DFT results

crystal	symmetry	theory	remark	frequency of the highest optical mode at Γ in the computed cell [cm^-1]
tetragonal ordered Zn0.5Cd0.5Te	P-4m2, no. 115	PBE+D3	doubtful: the pseudopotential, basis or grid may have caused an error	162.2
BaSrHf2O6	Cmmm	r2SCAN	-	801.7